First-principles data

With DFT (r2SCAN), we obtain for interstitial N at the Σ3 (112)[11̄0] symmetric tilt grain boundary in IrAl with the CsCl structure (1 solute atom per 0.88 nm²) (remark: not checked against measurements) a Rice-Wang change in the work of separation per solute atom (negative if embrittling) (solute at its most stable site on either fracture surface) of -0.99 eV, a change in the work of separation per area (solute at its most stable site on either fracture surface) of -0.18 J/m² and a free-surface segregation energy from an interstitial site in bulk IrAl (negative if bound) (solute at its most stable site on either fracture surface) of -3.15 eV.
With PBEsol on HSE06 geometries, we obtain for a V_Mg center in rock salt MgO (charge 0, spin 1, about D4h symmetry, nucleus: O with 5 Mg at 2.14 to 2.23 Å, with the most spin, mean of 2 alike) (remark: HSE06, which gave the structure, may spread the hole too far) an isotropic ¹⁷O hyperfine coupling a of -11.3 MHz, an axial ¹⁷O hyperfine coupling b (A∥ = a + 2b) of -34.2 MHz, a quadrupole coupling eQVzz/h of ¹⁷O of -7.92 MHz and a net spin on the atom (in its Voronoi cell) of 0.467 electrons.